Calculated properties

At the HSE06 level, a B_C-Be_Si pair in 4H-CSi (4H polytype, charge -2, spin 1/2, on the hexagonal site of Si and the quasi-cubic site of C, about Cs symmetry, nucleus: C with 4 Si at 1.88 to 1.91 Å, 3.08 Å from the atom with the most spin) shows a smallest-magnitude principal value of the ¹³C hyperfine tensor of 12.7 MHz, a ¹³C hyperfine principal value A_2 (intermediate in magnitude) of 12.9 MHz, a largest-magnitude principal value of the ¹³C hyperfine tensor of 21.2 MHz and a core-polarization contribution to the ¹³C isotropic hyperfine coupling constant of -2.68 MHz. According to HSE06, Ge on C's site next to N on C's site in C in Fd-3m (charge 0, spin 1/2, about Cs symmetry, nucleus: C with 4 C at 1.53 to 1.55 Å, 2.35 Å from the atom with the most spin) has a smallest-magnitude principal value of the ¹³C hyperfine tensor of 20.2 MHz, a ¹³C hyperfine principal value A_2 (intermediate in magnitude) of 20.8 MHz, a largest-magnitude principal value of the ¹³C hyperfine tensor of 26.4 MHz and a core-polarization contribution to the ¹³C isotropic hyperfine coupling constant of -1.22 MHz.